First-principles data

When cubic YCo2Sn (space group Fm-3m) is calculated with PBEsol+SOC, the net moment is 0.26 μB per atom.

We ran DFT (LDA) on rhombohedral HfInS2 (space group R-3m) and found that its density of states within about 0.2 eV of the Fermi level is 0.425 states/eV per atom and its mean Fermi velocity is 5.782 10⁵ m/s.

We ran DFT-PBEsol on tetragonal GdIr2Ga2 (space group I4/mmm) and found that its energy of formation is -0.69 eV per atom.

We ran TPSS on tetragonal ordered W0.5Mo0.5Pt2 (space group P4/mmm) and found that its density of states within about 0.2 eV of the Fermi level is 0.707 states/eV per atom.

We ran MACE-MPA-0 (machine-learned potential) on CsZn4P3 (space group P4/mmm) and found that its energy of formation is -0.31 eV per atom.

When tetragonal MgZr2Cu (space group P4mm) is calculated with MS-B86bl, the density of states within about 0.2 eV of the Fermi level is 0.585 states/eV per atom and the mean Fermi velocity is 3.787 10⁵ m/s.

We ran DFT-r2SCAN on Pt4GaGe (space group P4/mmm) and found that its volume is 16.4 Å³ per atom.

When tetragonal ZrPdIn5 (space group P4/mmm) is calculated with DFT-PBEsol, the resistivity at 300 K is 36.1 μΩ cm.